Computed values

formula & space group & theory & ΔE$_f$ [eV atom⁻¹] \\
\hline
Hg5S4Te & I-4 & r²SCAN & -0.21 \\